When trigonal CdHfCl6 (space group P-31c, no. 163) is calculated with r²SCAN+rVV10, the electric field gradient Vzz at Cd is 1.48 ×10²¹ V/m², the EFG asymmetry (Cd) is 0.00, the electric field gradient Vzz at Hf is -0.44 ×10²¹ V/m², the EFG asymmetry (Hf) is 0.00, the size of the Hf NMR quadrupolar coupling CQ is 35.9 MHz and the highest Hf NQR frequency is 7.69 MHz.
We ran r²SCAN on orthorhombic lithium zinc fluorosulfate (LiZn(SO4)F) (space group Pnma, no. 62) and found that its electric field gradient Vzz at Li is 0.074 ×10²¹ V/m², its EFG asymmetry (Li) is 0.80, its size of the Li NMR quadrupolar coupling CQ is 0.072 MHz, its highest Li NQR frequency is 0.039 MHz, its electric field gradient Vzz at Zn is 3.65 ×10²¹ V/m² and its EFG asymmetry (Zn) is 0.88.
We ran r²SCAN on tetragonal PrPd2Si2 (space group I4/mmm, no. 139) and found that its electric field gradient Vzz at Pd is 1.34 ×10²¹ V/m², its EFG asymmetry (Pd) is 0.00, its size of the Pd NMR quadrupolar coupling CQ is 21.3 MHz, its highest Pd NQR frequency is 6.40 MHz, its electric field gradient Vzz at Si is 1.47 ×10²¹ V/m² and its EFG asymmetry (Si) is 0.00.
When triclinic NaFe2Mo3O12 (space group P-1, no. 2) is calculated with r²SCAN+U, the electric field gradient Vzz at Na is 1.72 ×10²¹ V/m², the EFG asymmetry (Na) is 0.57, the size of the Na NMR quadrupolar coupling CQ is 4.32 MHz and the highest Na NQR frequency is 2.28 MHz.
We ran r²SCAN+rVV10 on monoclinic ThTe2Cl2 (space group C2/m, no. 12) and found that its electric field gradient Vzz at Th is -6.37 ×10²¹ V/m², its EFG asymmetry (Th) is 0.35, its size of the Th NMR quadrupolar coupling CQ is 479 MHz, its highest Th NQR frequency is 140 MHz, its electric field gradient Vzz at Cl is 4.48 ×10²¹ V/m² and its EFG asymmetry (Cl) is 0.80.
We ran r²SCAN+rVV10 on K2CeI2Cl4 (space group C2/m) and found that its electric field gradient Vzz at I is 11.5 ×10²¹ V/m², its EFG asymmetry (I) is 0.17, its size of the I NMR quadrupolar coupling CQ is 192 MHz, its highest I NQR frequency is 57.2 MHz, its electric field gradient Vzz at Cl is 2.16 ×10²¹ V/m² and its EFG asymmetry (Cl) is 0.19.
We ran r²SCAN on Y2InSn2 (space group P4/mbm) and found that its electric field gradient Vzz at Y is 5.32 ×10²¹ V/m², its EFG asymmetry (Y) is 0.25, its electric field gradient Vzz at In is -5.88 ×10²¹ V/m², its EFG asymmetry (In) is 0.00, its size of the In NMR quadrupolar coupling CQ is 110 MHz and its highest In NQR frequency is 18.3 MHz.
We ran r²SCAN on AuAlS2 (space group P2/c) and found that its electric field gradient Vzz at Al is -0.61 ×10²¹ V/m², its EFG asymmetry (Al) is 0.09, its size of the Al NMR quadrupolar coupling CQ is 2.16 MHz, its highest Al NQR frequency is 0.646 MHz, its electric field gradient Vzz at S is 6.83 ×10²¹ V/m² and its EFG asymmetry (S) is 0.20.
We ran r²SCAN on monoclinic MgZn(SO4)2 (space group P2_1/c, no. 14) and found that its electric field gradient Vzz at Mg is -1.74 ×10²¹ V/m², its EFG asymmetry (Mg) is 0.95, its size of the Mg NMR quadrupolar coupling CQ is 8.38 MHz, its highest Mg NQR frequency is 2.24 MHz, its electric field gradient Vzz at Zn is 8.55 ×10²¹ V/m² and its EFG asymmetry (Zn) is 0.89.
When C18H24I2 (space group P-1) is calculated with r²SCAN+rVV10, the electric field gradient Vzz at I is 90.7 ×10²¹ V/m², the EFG asymmetry (I) is 0.05, the size of the I NMR quadrupolar coupling CQ is 1508 MHz and the highest I NQR frequency is 452 MHz.
We ran r²SCAN on Sr2Rh3IrGe4 (space group P-4m2) and found that its electric field gradient Vzz at Sr is -5.31 ×10²¹ V/m², its EFG asymmetry (Sr) is 0.09, its size of the Sr NMR quadrupolar coupling CQ is 39.2 MHz and its highest Sr NQR frequency is 6.53 MHz.
We ran r²SCAN+U on K2BiPuO6 (space group Fm-3m) and found that its electric field gradient Vzz at K is 0.00 ×10²¹ V/m², its electric field gradient Vzz at O is 8.05 ×10²¹ V/m², its EFG asymmetry (O) is 0.00, its size of the O NMR quadrupolar coupling CQ is 4.98 MHz and its highest O NQR frequency is 1.50 MHz.